{"compound": "substitutional carbon (C_O) with additional hydrogen near the a-SiO2/a-InGaZnO4 heterointerface", "system": "1.2 Å deep in a-SiO2, measured from interface 1", "method": "HSE", "remark": "one site in one model; includes a wider rearrangement of the stack; not checked against measurements", "hydrogen binding energy (positive when bound, relative to the free atom) for E_F at the bottom of the conduction band of amorphous InGaZnO4 [eV]": 3.19}
{"compound": "Si vacancy with added H near the interface of nitrided SiO2 on 4H-SiC(11-20)", "system": "2.2 Å into the 4H-SiC from interface 1", "method": "HISS", "remark": "one site in one model; the defect moves or rebonds away from this site; includes a wider rearrangement of the stack; the passivant doesn't stay bonded at the defect; its depth differs with its charge; not checked against measurements", "binding energy E_b referenced to an isolated H atom, positive for a bound state, with the defect charge unchanged at +1 [eV]": 2.43}